First-principles data

When orthorhombic Ca$_3$AsN (#62) is calculated with r²SCAN, the mean Bader atomic volume of calcium is 14.1 Å^3, the mean Bader atomic volume of arsenic is 44.8 Å^3 and the mean Bader atomic volume of nitrogen is 19.5 Å^3.

We ran r2SCAN+rVV10 on monoclinic RbNaThSe$_3$ (#11) and found that its mean Bader atomic volume of rubidium is 27.6 Å^3, its mean Bader atomic volume of sodium is 10.5 Å^3, its mean Bader atomic volume of thorium is 22.6 Å^3 and its mean Bader atomic volume of selenium is 40.8 Å^3.

When C11H12O5 (P1) is calculated with r2SCAN+rVV10, the mean Bader atomic volume of carbon is 8.4 Å^3, the mean Bader atomic volume of hydrogen is 5.2 Å^3 and the mean Bader atomic volume of oxygen is 16.0 Å^3.

We ran r²SCAN on hexagonal LaPdPtAl (#187) and found that its mean Bader atomic volume of lanthanum is 21.8 Å^3, its mean Bader atomic volume of palladium is 23.4 Å^3, its mean Bader atomic volume of platinum is 28.4 Å^3 and its mean Bader atomic volume of aluminum is 9.4 Å^3.

When cubic Ag$_3$InTiTe$_4$ (#215) is calculated with r2SCAN+rVV10, the mean Bader atomic volume of silver is 25.8 Å^3, the mean Bader atomic volume of indium is 33.5 Å^3, the mean Bader atomic volume of titanium is 12.4 Å^3 and the mean Bader atomic volume of tellurium is 42.0 Å^3.

When monoclinic Zn$_4$MnTe$_5$ (#8) is calculated with r2SCAN+rVV10, the mean Bader atomic volume of zinc is 16.9 Å^3, the mean Bader atomic volume of manganese is 17.0 Å^3 and the mean Bader atomic volume of tellurium is 40.4 Å^3.

When monoclinic ZrPdAu$_4$ (#12) is calculated with r²SCAN, the mean Bader atomic volume of zirconium is 12.8 Å^3, the mean Bader atomic volume of palladium is 16.5 Å^3 and the mean Bader atomic volume of gold is 18.8 Å^3.

When orthorhombic ruthenium dioxide (RuO$_2$) (#60) is calculated with r²SCAN, the mean Bader atomic volume of ruthenium is 10.6 Å^3 and the mean Bader atomic volume of oxygen is 10.2 Å^3.

When CoPt9Al2 (P4/mmm) is calculated with r²SCAN, the mean Bader atomic volume of cobalt is 9.8 Å^3, the mean Bader atomic volume of platinum is 17.3 Å^3 and the mean Bader atomic volume of aluminum is 5.1 Å^3.

We ran r²SCAN on orthorhombic NaBaAlF$_6$ (#33) and found that its mean Bader atomic volume of sodium is 8.3 Å^3, its mean Bader atomic volume of barium is 23.7 Å^3, its mean Bader atomic volume of aluminum is 3.0 Å^3 and its mean Bader atomic volume of fluorine is 14.8 Å^3.

We ran r²SCAN on tetragonal GdCuSb$_2$ (#129) and found that its mean Bader atomic volume of gadolinium is 18.5 Å^3, its mean Bader atomic volume of copper is 15.0 Å^3 and its mean Bader atomic volume of antimony is 29.6 Å^3.

When orthorhombic HfZr$_5$Zn$_6$ (#65) is calculated with r²SCAN, the mean Bader atomic volume of hafnium is 17.1 Å^3, the mean Bader atomic volume of zirconium is 16.8 Å^3 and the mean Bader atomic volume of zinc is 19.6 Å^3.